First-principles data

At the DFT (r2SCAN) level, Cd replacing Nb (Cd_Nb) in δ′-NbN (1 of 18 replaced) shows a density of electronic states g(E) within roughly 0.4 eV on either side of the Fermi level of 0.262 states/eV per atom.
At the DFT (r2SCAN) level, Pd3V2 (001) (Cmcm) (6.5 Å thin film) shows an average nearest-neighbor distance of 2.635 Å, a slab thickness d between the centres of the outermost atoms of 4.522 Å and a smallest interatomic separation of 2.603 Å.
At the optB88-vdW level, AlPt2CaSi (100) (P4/nmm) (12.4 Å thin film) (remark: doubtful: it includes the strain energy of another functional's geometry) shows a surface energy of 1.3 J m⁻².
According to DFT (r2SCAN), Ti replacing Ta (Ti_Ta) (site 1 of 2) in V2Ta3CN4 (P-6m2) (1 of 12 replaced) has a density of electronic states g(E) within roughly 0.4 eV on either side of the Fermi level of 0.442 states/eV per atom.
According to r2SCAN+D3(BJ)-ATM, Se replacing P (Se_P) (6-fold site) in Zn4KP3 (R-3m) (1 of 12 replaced) has a ΔE_sub of 0.0 eV.
According to vdW-DF3-opt1, a neutral Si-on-Ir antisite in IrNiGe2Si2 (R-3m) (24-atom cell) has a density of electronic states g(E) within roughly 0.4 eV on either side of the Fermi level of 0.337 states/eV per atom.
Experiment gives undoped GeS2 (amorphous) an optical gap of 3.2 eV (298 K, approximate). At the hybrid DFT (HSE06) level, Cd substituting for Ge (site 1 of 2) in GeS2 (Fdd2) (1 in 12) shows a computed largest eigenvalue gap in the neighborhood of the Fermi level of 2.909 eV and a computed energy gap between occupied and unoccupied states of 2.909 eV.
According to DFT (PBEsol), pyrite-type PdS2 has a density of electronic states g(E) within roughly 0.4 eV on either side of the Fermi level of 0.589 states/eV per atom.
According to hybrid DFT (HSE06), NaC (Immm) has a computed largest eigenvalue gap in the neighborhood of the Fermi level of 4.784 eV and a computed energy gap between occupied and unoccupied states of 4.784 eV.
At the SevenNet-l3i5 (machine-learned potential) level, C substituting for N in Zr3GeN (Cmcm) (1 in 6) shows a ΔE_sub of 1.6 eV.
According to hybrid DFT (HSE06), a neutral Ta vacancy in TaPd6Bi (P4/mmm) (32-atom cell) has a density of electronic states g(E) within roughly 0.4 eV on either side of the Fermi level of 0.307 states/eV per atom.
According to HSE06+D3(BJ), Sn3Ta2S2Se8 (P3m1) has a density of electronic states g(E) within roughly 0.4 eV on either side of the Fermi level of 0.236 states/eV per atom.
According to revTPSS, a neutral Sr interstitial in SrPtAl6 (P4/mmm) (32-atom cell, from the pure elements) (remark: doubtful: it includes the strain energy of another functional's geometry) has an energy of formation of 2.3 eV.
At the DFT (r2SCAN) level, Na replacing Ca (Na_Ca) in Ca3LiSbO6 (R-3c) (1 of 12 replaced) shows a ΔE_sub of 5.1 eV.
At the DFT (r2SCAN) level, Cl replacing O (Cl_O) in RuK2O2F4 (C2/m) (1 of 8 replaced) shows a total magnetization of the cell of 3 Bohr magnetons.
At the PBEsol+U level, a (001) surface slab of MnKO4 (around 11 angstroms thick, outermost oxygen swapped out for sulfur) shows an ionisation energy of 6.1 eV.